| Crystal | Space group | Method | Remark | Alloy formation enthalpy from the P-3m1 parent compounds Ti₂CF₂ and Ti₂SiF₂ [meV atom⁻¹] |
|---|---|---|---|---|
| Ti₆SiC₂F₆ | P-31m, No. 162 | rMS-RPBEl | doubtful: it includes the strain energy of another functional's geometry | 134.8 |